Calculated properties

Crystal  Symmetry  System  Theory  Remark  Electron effective mass m* [m₀]  observed
rhombohedral Sc2In3Al2N7  R3m, no. 160  uniaxially strained by +1.5% along [0001], zero transverse strain  r2SCAN  -  0.56  -
rhombohedral In3AlO6  R3, no. 146  -  PBE  -  0.18  -
monoclinic zirconium(IV) iodide  P2/c, no. 13  -  GLLB-SC  doubtful  1.86  -
orthorhombic dipotassium trisulfide  Cmc21, no. 36  -  TPSS  -  0.59  -
tetragonal SnSiO4  P-421m, no. 113  (001) biaxial strain, ε = -0.75%  PBE+D3  -  0.27  -
TiGe2O6  C222  -  LDA  -  1.44  -
InAlS3  R32  -  PBEsol  -  0.14  -
tetragonal lead zirconate titanate 50/50  P4mm, no. 99  -  AM05  doubtful  0.83  -
pyrargyrite (silver orthothioantimonite)  R3c, no. 161  -  PBEsol  -  0.41  -
monoclinic AlB2N2P  Cm, no. 8  -  LDA  -  0.56  -
NaNbS3  R3c  -  PBEsol  -  0.39  -
trigonal ScAlN2  P3m1, no. 156  uniaxial strain ∥ [11-20]: -2.4%  PBEsol  doubtful  0.81  -
cubic Sr2GaNbO6  Fm-3m, no. 225  -  PBE  doubtful  1.31  -
tetragonal aluminium niobate  P-4m2, no. 115  at a pressure of 10 GPa  LDA  doubtful  0.70  -
monoclinic Al4S3Se3  P2/m, no. 10  uniaxial strain ∥ [100]: -1.5%  PBE+D3(BJ)  -  0.30  -
titania-II  Pbcn, no. 60  (010) biaxial strain, ε = +1.5%  vdW-DF-cx  doubtful  1.99  unstrained TiO2 (anatase, I41/amd): electron mass = 1 m_e (single crystal)